Calculated properties

We ran DFT (r2SCAN) on SC16 GaAs and found that its lattice parameter a is 6.962 angstrom. We ran DFT (r2SCAN) on the Sb_V defect in CsCl-type VRu (substituted fraction x = 1/16) and found that its lattice parameter a is 3.011 angstrom, its average distance from the dopant site to its 8 nearest neighbors is 2.659 angstrom and its relative change in volume per atom is 2.556 %.